First-principles data

monoclinic Mg3ZnSb4 in P2_1, #4 by r2SCAN+rVV10 -> volume 27 Å^3/atom
hexagonal Hg2TaNbH2S4 in P-6m2, #187 by r2SCAN+rVV10 -> volume 18 Å^3/atom
monoclinic chromium tantalate in P2/c, #13 by HSE06, on the structure from r2SCAN+U, of the electrons alone, at long wavelengths -> refr. index 2.232, double refraction 0.078
trigonal MnScAsO6 in P312, #149 by r2SCAN+U -> ΔE_f -2.3 eV per atom
trigonal MgZr2H6 in P-3m1, #164 by GGA-PBEsol -> bulk modulus K 99 GPa
tetragonal Tl3VO5 in P4/nmm, #129 by r2SCAN+U -> volume 18 Å^3/atom
InSiSe3 in P-31m by r2SCAN+rVV10 -> ΔE_f -0.6 eV per atom
Mo2CF2 in P-3m1 by r2SCAN+D4 -> highest magnetic moment on any atom 0.83 μ_B, J_s 0.00 T, FM stabilisation energy against the most favourable competing order -66 meV per magnetic atom
cubic Ba2PtTiO6 in Fm-3m, #225 by r2SCAN, without spin-orbit coupling, over all directions -> electron band mass 0.41 m0
orthorhombic La2CuSbSe4S in Pnma, #62 by r2SCAN+rVV10 -> energy relative to competing phases 48 meV per atom
rhombohedral Mg3NiO4 in R-3m, #166 by r2SCAN+U+rVV10 -> ΔE_f -2.6 eV per atom
Sc2SnS5 in C2/m, (100) surface by r²SCAN -> γ_surf 0.2 J/m^2
ScAg3 in I4/mmm, wavelength: 633, thickness: 10 by r2SCAN, for the best-conducting or the mean polarisation (remark: above a zero of ε1 at 2.42 eV that is too damped to count) -> lowest plasmon energy (best-conducting or mean polarization) 9.56 eV
trigonal TbAl2C2 in P-3m1, #164 by r²SCAN -> lowest plasma energy ħω_p over all polarisations 1.51 eV, median-to-maximum ratio of the plasma frequencies along the three principal axes 1, solar absorptance α_s (flat surface) 49 %, visible light transmission (VLT) at 200 nm film thickness 0.00 %, localised surface plasmon Q factor (−ε_1/ε_2) for 555 nm light 0.00, R at 555 nm 25 %
orthorhombic RbBa2GaSe4 in Pnma, #62 by r²SCAN -> ΔE_f -1.7 eV per atom
orthorhombic Li2SiS3 in Cmc2_1, #36 by r²SCAN -> ΔE_f -1.2 eV per atom
CuZn2 in P-3m1 by r2SCAN+rVV10 -> bulk modulus K 128 GPa
orthorhombic Ag3PTe4 in Pmn2_1, #31 by HSE -> calculated energy gap 0.6 eV
SnMo2O8 in P21/c, temperature: 300 by r2SCAN+rVV10 -> c-axis lattice thermal conductivity at 300 K from the Boltzmann transport equation with r2SCAN 8.86 W/mK
rhombohedral BiAsTe2S in R3m, #160 by rev-vdW-DF2 -> calculated energy gap 0.5 eV
orthorhombic TaMoCN(001) slab in Pmm2, #25 by r²SCAN -> γ_surf 2.5 J/m^2
cubic BaSrMgIrO6 in F-43m, #216 by HSE -> calculated energy gap 1.5 eV
Y(O2)F in P-6m2, (11-22) surface by r2SCAN+rVV10 -> γ_surf 0.1 J/m^2
rhombohedral ZnNi4O5 in R-3m, #166 by r2SCAN+U -> density ρ 6.81 g/cm^3